DFT results

DFT (LDA) run on La3FeAl3Si2 (space group P-62m), (10-10) surface, 18.3 Å film (remark: doubtful: it includes the strain energy of another functional's geometry) finished: surface energy = 1.22 J/m2
HSEsol run on MgScPd5Pt (space group I212121) finished: volume = 15.0 Å³/atom
r2SCAN+D3(BJ)+SOC run on tetragonal ZrPd14Bi (space group P4/mmm, #123), Va_Pd^× (site 4 of 5), 32-atom supercell finished: density of states within about 0.4 eV of the Fermi level = 0.921 states/eV per atom
OFR2 run on (001)-oriented orthorhombic VNiGe surface (space group Pnma, #62), film thickness 7.0 Å finished: density of states within about 0.2 eV of the Fermi level = 0.947 states/eV per atom
r2SCAN+SOC run on BaZrPd2Sb2 (space group P-3m1), (11-20) surface, 9.1 Å film finished: electron affinity = 3.50 eV
MACE-MPA-0 (machine-learned potential) run on rhombohedral Rb2K2CdP2 (space group R-3m, #166) finished: shear modulus (Hill average) = 5.94 GPa, Young's modulus (Hill average) = 15.59 GPa, elastic constant C11 = 21.89 GPa, elastic constant C12 = 10.03 GPa, elastic constant C13 = 6.30 GPa, elastic constant C33 = 37.46 GPa
DFT-r2SCAN run on kermesite (antimony oxysulfide) (space group P-1, #2), two-dimensional structure, thickness 1 layer (remark: doubtful: it includes the strain energy of another functional's geometry) finished: formation energy = -0.67 eV/atom
DFT-r2SCAN run on Hf2GaAs3 (space group P-4m2), Hg substituting for Ga, 1 in 8 finished: density of states within about 0.4 eV of the Fermi level = 0.333 states/eV per atom